Task: estimate the HSE06 on r2SCAN geometries result for an O atom (bonded to 1 In, 2 Ga and 1 Zn at 1.93 to 2.19 Å) in low-density non-crystalline InGaZnO4 (mass density 5.24 g/cm³) (non-defective cell, melt-quench realization 1) (remark: such values missed their lab check; a learned potential made the glass).
Answer: C_Q(¹⁷O) -1.83 MHz